formula & space group & case & functional & remark & result \\
\hline
Mg2Zn3S2Te3 & R3m & - & PBEsol & - & ΔE$_{f}$ -0.69 eV/atom \\
C3H3BrN2O3 & P21/m & +1% biaxial strain in the (001) plane, other dimensions held & LDA & doubtful & electron band mass 5.50 m_0 \\